DFT results

compound	case	method	remark	shortest bond length Ti-Si [Å]	longest bond length Ti-Si [Å]	bond length Ti-Cl (to the adsorbate) [Å]
pristine (001) facet of C54-type TiSi2	surface Ti atom (bonded to 8 Si, and to Cl of the adsorbate; 0.1 Å above the adsorbate-free surface's top heavy atom; one of 3 alike) beside reacted WCl6 (split into Cl3W (on Si and Ti) and 3 × Cl (on Ti)), adsorbate coverage of 0.64 per nm²	r2SCAN+rVV10	the thin slab distorts; the surface is metastable, as it has a lower form; other products may be lower	2.59	2.86	2.25